Relaxed structures from a DFT study of these cases, among others:
- the reaction FeCl* + F* + HCl(g) → FeCl2* + HF(g) at a top Fe atom (originally bonded to 5 F) on FeF3(01-12) at its fivefold site
- the reaction FeCl2* + F* → Fe vacancy + FeFCl2(g) at a top Fe atom (originally bonded to 5 F) on FeF3(01-12) at its fivefold site
- the reaction Fe* + 3 F* → Fe vacancy + FeF3(g) at a top Fe atom (originally bonded to 5 F) on FeF3(01-12) at its fivefold site
- the reaction Fe* + 3 F* + 2 HCl(g) → Fe vacancy + FeFCl2(g) + 2 HF(g) at a top Fe atom (originally bonded to 5 F) on FeF3(01-12) at its fivefold site
- the vacancy left by removing a top Fe atom (originally bonded to 5 F) and 3 F on FeF3(01-12) at its fivefold site
- the etch reaction FeF3(s) + 2 HCl(g) → FeFCl2(g) + 2 HF(g) of bulk FeF3 (R-3c)
- the reaction FeCl* + F* + SiCl4(g) → FeCl2* + SiFCl3(g) at a top Fe atom (originally bonded to 5 F) on FeF3(01-12) at its fivefold site
- the reaction Fe* + 3 F* + 2 SiCl4(g) → Fe vacancy + FeFCl2(g) + 2 SiFCl3(g) at a top Fe atom (originally bonded to 5 F) on FeF3(01-12) at its fivefold site

They can include metastable forms and reference structures, such as a clean host or a free molecule. Learned potentials proposed many of the starting structures, and made any amorphous part.

A slab (2 Cl, 88 F and 30 Fe atoms), relaxed in r2SCAN+rVV10 with the first 35 atoms held:
120
Lattice="11.2976 0 0 0.6226 11.7388 0 0 0 30" pbc="T T F"
F 10.87 0.518 6
F 6.476 2.865 6
F 2.081 5.213 6
F 8.985 7.561 6
F 4.59 9.909 6
F 7.945 0.934 7.412
F 1.896 1.211 7.366
F 3.55 3.282 7.412
F 8.799 3.559 7.366
F 10.453 5.63 7.413
F 4.404 5.906 7.366
F 6.058 7.978 7.412
F 11.307 8.254 7.366
F 1.664 10.325 7.412
F 6.913 10.602 7.366
Fe 0.173 0.32 7.643
Fe 7.076 2.668 7.643
Fe 2.681 5.016 7.643
Fe 9.584 7.363 7.643
Fe 5.19 9.711 7.643
Fe 3.586 1.542 8.136
Fe 10.489 3.89 8.136
Fe 6.094 6.238 8.136
Fe 1.7 8.586 8.136
Fe 8.603 10.933 8.136
F 5.468 1.692 8.249
F 1.074 4.04 8.248
F 7.977 6.388 8.249
F 3.582 8.736 8.249
F 10.486 11.083 8.249
F 10.709 2.02 8.266
F 6.314 4.368 8.265
F 1.92 6.716 8.266
F 8.823 9.063 8.266
F 4.428 11.411 8.266
F 0.763 0.176 9.607
F 7.666 2.522 9.602
F 3.267 4.881 9.602
F 10.19 7.202 9.584
F 5.713 9.592 9.647
F 8.08 11.378 9.845
F 3.068 1.95 9.859
F 9.974 4.304 9.86
F 5.573 6.635 9.861
F 1.224 9.01 9.872
F 9.724 0.365 11.034
F 7.838 7.379 11.039
F 9.639 9.523 11.029
F 0.196 2.482 11.079
F 5.33 2.708 11.067
F 7.098 4.817 11.094
F 0.925 5.074 11.073
F 2.72 7.203 11.094
F 4.594 0.135 11.171
F 3.435 9.788 11.163
Fe 9.723 7.622 11.342
Fe 0.305 0.582 11.378
Fe 7.214 2.919 11.376
Fe 2.816 5.3 11.37
Fe 5.325 9.972 11.472
Fe 3.749 1.784 11.704
Fe 10.67 4.114 11.709
Fe 6.273 6.455 11.707
Fe 8.79 11.144 11.666
Fe 1.882 8.82 11.754
F 7.2 10.117 11.922
F 2.108 0.818 12.023
F 7.325 1.098 12.012
F 9.031 3.149 12.008
F 2.872 3.478 11.991
F 4.629 5.492 12.021
F 9.805 5.805 12.011
F 11.539 7.838 11.988
F 5.399 8.122 12.021
F 0.995 10.506 12.035
F 11.016 1.055 13.236
F 6.69 3.364 13.245
F 2.265 5.797 13.218
F 9.136 8.095 13.17
F 4.898 10.348 13.366
F 9.486 11.029 13.424
F 4.328 1.738 13.47
F 11.251 3.936 13.486
F 6.842 6.322 13.492
F 2.499 8.72 13.537
F 7.155 11.308 14.253
F 11.47 8.759 14.582
F 1.97 1.754 14.786
F 3.818 3.995 14.775
F 8.963 4.034 14.825
F 10.764 6.235 14.755
F 6.483 8.676 14.831
Fe 2.883 5.62 14.947
F 4.562 6.5 14.922
Fe 9.84 7.874 14.862
Fe 0.296 0.888 14.979
Fe 7.249 3.258 14.998
F 1.831 10.984 14.954
F 8.126 1.563 15.148
Fe 5.662 10.393 15.129
Fe 8.808 11.362 15.268
Fe 3.814 2.132 15.391
Fe 10.81 4.386 15.427
Fe 6.448 6.808 15.434
Fe 1.908 9.088 15.465
F 4.111 0.25 15.568
F 8.399 6.956 15.634
F 9.222 9.498 15.594
F 5.742 2.39 15.709
F 1.44 4.614 15.653
F 6.636 4.866 15.73
F 2.113 7.151 15.71
F 10.676 11.731 15.716
F 10.977 2.466 15.788
Cl 4.048 9.329 16.4
F 3.288 2.511 17.033
F 1.038 9.327 16.989
Cl 7.265 11.042 16.976
F 10.313 4.841 17.055
F 6.09 7.148 17.124

A slab (2 Cl, 88 F and 30 Fe atoms), relaxed in r2SCAN+rVV10 with the first 35 atoms held:
120
Lattice="11.2976 0 0 0.6226 11.7388 0 0 0 30" pbc="T T F"
F 10.87 0.518 6
F 6.476 2.865 6
F 2.081 5.213 6
F 8.985 7.561 6
F 4.59 9.909 6
F 7.945 0.934 7.412
F 1.896 1.211 7.366
F 3.55 3.282 7.412
F 8.799 3.559 7.366
F 10.453 5.63 7.413
F 4.404 5.906 7.366
F 6.058 7.978 7.412
F 11.307 8.254 7.366
F 1.664 10.325 7.412
F 6.913 10.602 7.366
Fe 0.173 0.32 7.643
Fe 7.076 2.668 7.643
Fe 2.681 5.016 7.643
Fe 9.584 7.363 7.643
Fe 5.19 9.711 7.643
Fe 3.586 1.542 8.136
Fe 10.489 3.89 8.136
Fe 6.094 6.238 8.136
Fe 1.7 8.586 8.136
Fe 8.603 10.933 8.136
F 5.468 1.692 8.249
F 1.074 4.04 8.248
F 7.977 6.388 8.249
F 3.582 8.736 8.249
F 10.486 11.083 8.249
F 10.709 2.02 8.266
F 6.314 4.368 8.265
F 1.92 6.716 8.266
F 8.823 9.063 8.266
F 4.428 11.411 8.266
F 0.76 0.178 9.606
F 7.661 2.528 9.604
F 3.284 4.869 9.592
F 10.13 7.224 9.615
F 5.72 9.588 9.653
F 3.066 1.947 9.859
F 9.974 4.29 9.861
F 5.597 6.638 9.87
F 1.208 9.039 9.853
F 8.081 11.362 9.851
F 9.724 0.36 11.05
F 2.756 7.197 11.048
F 0.194 2.467 11.095
F 5.325 2.714 11.079
F 7.107 4.829 11.107
F 0.938 5.051 11.066
F 7.831 7.407 11.111
F 9.647 9.525 11.111
F 3.437 9.774 11.133
F 4.591 0.128 11.158
Fe 0.306 0.573 11.38
Fe 7.214 2.931 11.378
Fe 2.826 5.292 11.354
Fe 9.721 7.616 11.421
Fe 5.321 9.968 11.472
Fe 3.75 1.775 11.701
Fe 10.67 4.107 11.705
Fe 6.277 6.461 11.733
Fe 1.878 8.799 11.694
Fe 8.777 11.152 11.675
F 11.601 7.734 11.875
F 2.109 0.813 12.019
F 7.298 1.109 11.998
F 9.032 3.133 12.012
F 2.882 3.47 11.988
F 4.636 5.488 12.025
F 9.79 5.77 12.013
F 5.385 8.125 12.04
F 7.183 10.13 11.951
F 1.03 10.493 12.01
F 6.683 3.394 13.25
F 2.299 5.812 13.195
F 11.031 0.997 13.268
F 9.255 8.029 13.266
F 4.841 10.361 13.367
F 9.418 11.134 13.45
F 4.306 1.662 13.475
F 11.272 3.933 13.478
F 6.836 6.329 13.528
F 2.543 8.704 13.493
F 11.459 8.997 14.082
F 7.048 11.352 14.278
F 3.813 3.932 14.647
F 10.86 6.289 14.715
F 1.943 1.633 14.828
F 8.977 4.065 14.808
Fe 2.946 5.568 14.908
F 6.395 8.696 14.85
Fe 0.217 0.891 15.04
Fe 7.245 3.315 15.001
F 4.619 6.423 15.026
Fe 10.049 7.987 15.018
Fe 5.572 10.388 15.138
F 8.072 1.612 15.165
Fe 1.715 8.967 15.257
F 1.617 10.906 15.268
Fe 8.707 11.415 15.277
Fe 3.798 2.114 15.376
Fe 10.832 4.449 15.389
Fe 6.55 6.843 15.474
F 9.169 9.585 15.527
F 1.483 4.598 15.624
F 2.126 7.115 15.597
F 8.49 7.056 15.637
F 4.065 0.242 15.65
F 5.715 2.441 15.691
F 9.941 0.073 15.791
F 10.971 2.515 15.786
F 6.712 4.907 15.814
Cl 3.806 9.311 16.331
F 11.475 8.493 16.364
F 3.272 2.607 16.989
F 10.351 4.916 17.019
Cl 7.178 11.012 16.993
F 6.161 7.247 17.144

A slab (2 Cl, 88 F and 30 Fe atoms), relaxed in r2SCAN+rVV10 with the first 35 atoms held:
120
Lattice="11.2976 0 0 0.6226 11.7388 0 0 0 30" pbc="T T F"
F 10.87 0.518 6
F 6.476 2.865 6
F 2.081 5.213 6
F 8.985 7.561 6
F 4.59 9.909 6
F 7.945 0.934 7.412
F 1.896 1.211 7.366
F 3.55 3.282 7.412
F 8.799 3.559 7.366
F 10.453 5.63 7.413
F 4.404 5.906 7.366
F 6.058 7.978 7.412
F 11.307 8.254 7.366
F 1.664 10.325 7.412
F 6.913 10.602 7.366
Fe 0.173 0.32 7.643
Fe 7.076 2.668 7.643
Fe 2.681 5.016 7.643
Fe 9.584 7.363 7.643
Fe 5.19 9.711 7.643
Fe 3.586 1.542 8.136
Fe 10.489 3.89 8.136
Fe 6.094 6.238 8.136
Fe 1.7 8.586 8.136
Fe 8.603 10.933 8.136
F 5.468 1.692 8.249
F 1.074 4.04 8.248
F 7.977 6.388 8.249
F 3.582 8.736 8.249
F 10.486 11.083 8.249
F 10.709 2.02 8.266
F 6.314 4.368 8.265
F 1.92 6.716 8.266
F 8.823 9.063 8.266
F 4.428 11.411 8.266
F 0.765 0.179 9.603
F 7.661 2.524 9.6
F 3.296 4.86 9.58
F 10.117 7.236 9.626
F 5.748 9.584 9.64
F 1.183 9.043 9.843
F 3.094 1.928 9.872
F 9.964 4.299 9.854
F 5.596 6.66 9.866
F 8.094 11.339 9.865
F 0.941 5.056 11.028
F 2.745 7.193 11.017
F 9.725 0.367 11.086
F 0.197 2.473 11.077
F 5.326 2.71 11.11
F 7.108 4.845 11.071
F 7.819 7.428 11.117
F 9.619 9.53 11.136
F 3.443 9.764 11.101
F 4.591 0.124 11.153
Fe 2.825 5.285 11.337
Fe 0.313 0.579 11.376
Fe 7.223 2.944 11.369
Fe 9.711 7.624 11.437
Fe 5.321 9.968 11.432
Fe 3.764 1.768 11.738
Fe 10.678 4.118 11.69
Fe 6.278 6.464 11.733
Fe 1.87 8.794 11.666
Fe 8.775 11.165 11.718
F 11.59 7.744 11.885
F 2.122 0.811 12.028
F 7.285 1.124 12.006
F 9.04 3.142 12.005
F 2.883 3.455 11.972
F 4.636 5.498 12.004
F 9.786 5.776 12.009
F 7.136 10.196 12.035
F 1.042 10.494 11.993
F 5.39 8.147 12.053
F 6.692 3.466 13.21
F 2.308 5.801 13.163
F 11.11 1.015 13.264
F 9.222 8.034 13.284
F 11.327 3.975 13.44
F 4.738 10.411 13.354
F 4.309 1.548 13.535
F 6.819 6.328 13.53
F 2.513 8.677 13.457
F 9.37 11.108 13.486
F 11.399 9.046 14.086
F 3.872 3.924 14.444
F 9.048 4.16 14.734
F 10.841 6.334 14.742
F 7.032 11.158 14.716
F 8.232 1.646 14.828
Fe 7.373 3.315 14.916
Fe 2.968 5.517 14.874
F 6.331 8.629 14.893
Fe 0.344 0.888 15.021
F 2.088 1.618 14.973
Fe 9.997 8.036 15.044
F 4.628 6.363 15.072
Fe 5.395 10.251 15.073
Fe 1.669 8.928 15.219
F 1.764 10.877 15.154
Fe 3.929 2.216 15.413
Fe 10.878 4.477 15.365
Fe 8.84 11.495 15.407
Fe 6.553 6.772 15.511
F 2.053 7.049 15.49
F 5.855 2.443 15.602
F 1.521 4.545 15.582
F 11.023 2.523 15.693
F 8.472 7.053 15.659
F 9.105 9.598 15.652
F 10.132 0.035 15.757
F 6.787 4.864 15.807
Cl 3.753 9.079 16.302
F 11.47 8.501 16.366
Cl 4.27 0.191 16.545
F 3.478 3.109 16.879
F 7.64 0.13 17.033
F 10.406 4.873 17.014
F 6.161 7.187 17.179

A slab (2 Cl, 88 F and 30 Fe atoms), relaxed in r2SCAN+rVV10 with the first 35 atoms held:
120
Lattice="11.2976 0 0 0.6226 11.7388 0 0 0 30" pbc="T T F"
F 10.87 0.518 6
F 6.476 2.865 6
F 2.081 5.213 6
F 8.985 7.561 6
F 4.59 9.909 6
F 7.945 0.934 7.412
F 1.896 1.211 7.366
F 3.55 3.282 7.412
F 8.799 3.559 7.366
F 10.453 5.63 7.413
F 4.404 5.906 7.366
F 6.058 7.978 7.412
F 11.307 8.254 7.366
F 1.664 10.325 7.412
F 6.913 10.602 7.366
Fe 0.173 0.32 7.643
Fe 7.076 2.668 7.643
Fe 2.681 5.016 7.643
Fe 9.584 7.363 7.643
Fe 5.19 9.711 7.643
Fe 3.586 1.542 8.136
Fe 10.489 3.89 8.136
Fe 6.094 6.238 8.136
Fe 1.7 8.586 8.136
Fe 8.603 10.933 8.136
F 5.468 1.692 8.249
F 1.074 4.04 8.248
F 7.977 6.388 8.249
F 3.582 8.736 8.249
F 10.486 11.083 8.249
F 10.709 2.02 8.266
F 6.314 4.368 8.265
F 1.92 6.716 8.266
F 8.823 9.063 8.266
F 4.428 11.411 8.266
F 0.771 0.187 9.596
F 7.668 2.518 9.596
F 3.281 4.867 9.594
F 10.121 7.235 9.624
F 5.694 9.604 9.705
F 5.51 6.684 9.827
F 1.198 9.041 9.847
F 3.082 1.94 9.866
F 9.971 4.313 9.854
F 8.097 11.339 9.861
F 9.719 0.38 11.04
F 7.089 4.83 10.995
F 0.192 2.502 11.059
F 5.32 2.722 11.073
F 0.935 5.076 11.078
F 2.739 7.192 11.054
F 7.818 7.417 11.06
F 9.641 9.526 11.138
F 4.586 0.13 11.199
F 3.441 9.771 11.181
Fe 0.3 0.598 11.361
Fe 7.207 2.93 11.362
Fe 2.82 5.291 11.356
Fe 9.711 7.63 11.434
Fe 6.258 6.459 11.591
Fe 5.322 9.979 11.564
Fe 3.755 1.775 11.723
Fe 10.663 4.124 11.702
Fe 1.862 8.815 11.683
Fe 8.787 11.167 11.712
F 11.58 7.742 11.888
F 2.103 0.835 12.029
F 7.278 1.121 11.997
F 9.018 3.163 12.008
F 2.886 3.471 11.996
F 4.654 5.485 11.998
F 9.762 5.784 12.006
F 7.187 10.165 12.025
F 1.015 10.514 11.986
F 5.411 8.093 12.051
F 11.047 1.103 13.206
F 6.671 3.474 13.214
F 2.377 5.776 13.221
F 9.16 8.005 13.295
F 6.897 6.188 13.395
F 4.357 1.668 13.489
F 11.274 4.026 13.473
F 2.487 8.656 13.469
F 4.895 10.323 13.452
F 9.425 11.115 13.461
F 11.345 9.033 14.059
F 8.261 1.678 14.678
F 3.893 3.942 14.689
F 6.151 8.451 14.697
F 7.101 11.218 14.681
F 8.977 4.193 14.811
F 10.737 6.35 14.819
Fe 0.336 0.934 14.944
F 2.056 1.695 14.87
Fe 7.332 3.275 14.927
F 1.708 10.93 14.891
Fe 2.951 5.533 14.962
Fe 9.973 8.089 15.042
Fe 6.572 6.712 15.161
Fe 1.651 8.987 15.211
F 4.656 6.387 15.317
Fe 3.926 2.077 15.412
Fe 10.833 4.48 15.412
Fe 5.562 10.258 15.358
Fe 8.867 11.553 15.377
F 2.073 7.087 15.507
F 10.162 0.061 15.725
F 4.148 0.22 15.747
F 5.867 2.386 15.669
F 10.996 2.546 15.689
F 1.485 4.586 15.651
F 8.316 7.141 15.713
F 9.108 9.648 15.651
F 6.727 4.912 15.787
F 11.435 8.523 16.348
Cl 3.495 9.359 16.448
F 7.779 0.419 16.97
F 3.449 2.669 17.007
F 10.363 4.865 17.067
Cl 6.481 9.739 17.284

A molecule (2 Cl, 1 F and 1 Fe atoms, net moment 5 μB), relaxed in r2SCAN+rVV10:
4
pbc="F F F"
Fe -0.075 -0.014 -0.034
F -1.669 -0.3 -0.698
Cl 1.178 -1.667 0.422
Cl 0.566 1.981 0.31
